Calculated properties

r2SCAN ΔSCF run on cuprous oxide (Cu2O) (space group Pn-3m), Cl-H pair (Cl_O–H_i), charge 0, atom: Cu with 1 O at 1.96 Å, 1 Cl at 2.19 Å and 2 Cu at 2.41 to 2.52 Å, part of the defect (remark: such values missed their lab check, which had only other elements) finished: ΔEB(Cu 2p) relative to the perfect crystal = -0.14 eV, Cu 2p BE shift due to initial-state effects, relative to the perfect lattice = -0.58 eV, final-state relaxation contribution to the Cu 2p BE shift from the perfect-lattice value = 0.44 eV
PBEsol ΔSCF on r2SCAN geometries run on monoclinic HfO2 (space group P21/c), Al on Hf's site next to interstitial Cu, charge -2, atom: Cu with 3 O at 1.93 to 2.51 Å, 1 Al at 2.56 Å and 3 Hf at 2.56 to 2.75 Å, part of the defect (remark: such values missed their lab check, which had only other elements) finished: Cu 2p core-level binding energy shift relative to substitutional Cu on the Hf site in charge state -3 = 1.76 eV